In experiments on Fe (fcc, Fm-3m), the ordered moment is 0.7 μB (for Fe, metastable fcc phase).
Q: What does DFT (PBEsol) give for tetragonal Fe (space group I4/mmm)?
A: The density of states N(E) averaged over approximately E_F ± 0.4 eV is 1.288 states/eV per atom and the maximum local spin moment is 1.512 μ_B.

Task: estimate the PBE+D3 result for orthorhombic GeO4Sn (space group Cmmm) (+2.4% strain applied along the [010] axis) (remark: without LO-TO splitting).
Answer: highest phonon wavenumber at q = 0 (without LO–TO splitting) 715 cm^-1

Task: estimate the PBE+D3(BJ) result for Mo2Re2S5Se3 (space group Cm) (+1.2% biaxial strain in the (100) plane).
Answer: average volume per atom 18.2 A^3/atom

Q: What does Tersoff (force field) give for 4H-Ge (under biaxial strain of -3% in the (0001) plane)?
A: The frequency of the lowest Γ-point optical mode (negative values denote imaginary frequencies) is 79.24 cm^-1.

Q: What does PET-MAD-S 1.6 (machine-learned potential) give for TiTaSi2 (space group Pmm2)?
A: The formation enthalpy is -0.38 eV per atom.

Task: estimate the PET-OMat-S (machine-learned potential) result for PtNiSi4 (space group R-3m).
Answer: frequency of the lowest Γ-point optical mode (negative values denote imaginary frequencies) 55.01 cm^-1

Task: estimate the DFT (PBE) result for rhombohedral Cl4PbSr (space group R-3m) (+4.5% strain applied along the [11-20] axis).
Answer: calculated energy band gap 4.22 eV

Q: What does TPSS give for monoclinic C8GeSi7 (space group Pm) (remark: doubtful)?
A: The electron effective mass m* is 0.35 m0.

Q: What does GFN1-xTB (tight binding) give for rhombohedral C (space group R-3m) (under biaxial strain of -2% in the (0001) plane)?
A: The strain energy E_s is 34.06 meV atom⁻¹ and the ⟨σ_∥⟩ (tension positive) is -33.20 GPa.

Q: What does DFT (r2SCAN) give for rhombohedral AlIn3PSb3 (space group R3m)?
A: The calculated energy band gap is 0.52 eV.

Task: estimate the PW91 result for hexagonal BNbRu (space group P-62m).
Answer: density of states N(E) averaged over approximately E_F ± 0.2 eV 0.652 states/eV per atom

Q: What does PET-OMat-S (machine-learned potential) give for IrAl (space group P3m1)?
A: The average volume per atom is 14.6 A^3/atom.

Q: What does r²SCAN+rVV10 give for MnFeC2O6 (space group R-3)?
A: The net magnetic moment μ is 0.90 μB/atom.

Task: estimate the DFT (PBEsol) result for NiMo (space group P-6m2).
Answer: average volume per atom 13.0 A^3/atom

Q: What does DFT (PBEsol) give for orthorhombic Ge3S2Se3Sn3Te (space group Amm2) (at a pressure of 1.5 GPa)?
A: The distance from Sn to its farthest first-shell neighbor is 3.092 Å and the ΔV/V_0 is -2.877 %.

Q: What does PBE+D3(BJ) give for 1T-Se2Ti (under biaxial strain of +1% in the (0001) plane)?
A: The frequency of the lowest Γ-point optical mode (negative values denote imaginary frequencies) is 140.2 cm^-1.